Calculated properties

1. (O$_{2}$)_i in a-InGaO (In:Ga = 3:1): HSE06 (relaxed in HSE06) (remark: a learned potential made the glass; not checked against measurements, and a related check on crystals missed) standard deviation over sites beside voids of the transition level (0/-1) 0.36 eV, standard deviation over sites beside voids of the transition level (-1/-2) 0.20 eV